Calculated properties

BaAgSbSe3 (P21/m, #11) / DFT-PBEsol / mean distance from Ba to its 10 nearest neighbours: 3.416 Å